Computed values

Formula  Space group  Case  Functional  Average nearest-neighbour interatomic distance [Å]  Separation of the film's two opposite outermost atomic planes [Å]  Shortest nearest-neighbor distance [Å]
Sc-Hf-Ni compound ScHfNi  Pnma  (0 0 1) surface, 15.3 Å thick  r²SCAN  2.491  14.12  2.402
titanium tungsten cobalt germanide Ti₂WCo₃Ge₃  Amm2  (0 1 0) surface, 10.5 Å thick  GGA-PBEsol  2.405  9.426  2.314